Computed values

According to RPBE on r²SCAN+rVV10 geometries, a polar Pca2_1 HfO2(001) slab between the Ti faces of two TiN(111) electrodes shorted together (8 cation planes thick, rock-salt TiN strained to fit the film, abrupt single-domain model, polarization counted from cubic fluorite, with 1 O removed for each outermost cation at its top interface, polarized away from the top interface) (remark: not checked against measurements; an energy is sensitive to spin; includes any change in the interface's reconstruction) has an energy relative to the stoichiometric interface (O2 reference at 0 K, uncorrected) of 4.76 eV per O removed.
At the HSE06 on r²SCAN geometries level, a Zn atom (bonded to 5 O; 3.74 Å from the defect) at an O vacancy (charge 0; the missing O was bonded to 2 Ga and 2 Zn; nearest metals Zn at 1.5 Å, Ga at 1.5 Å, Zn at 2.3 Å, Ga at 2.3 Å and Ga at 3.5 Å) in amorphous In-Ga-Zn oxide (In:Ga:Zn = 1:3:2) (remark: such values missed their lab check; a learned potential made the glass) shows a nuclear quadrupole coupling constant C_Q of ⁶⁷Zn of 7.1 MHz.